According to PET-OMat-S+D3(BJ) (machine-learned potential), the neutral Sc vacancy (site 1 of 3) in Sc6YN7 (Immm) (relative to the pure elements, supercell of 28 atoms) has a defect formation energy of 9.77 eV.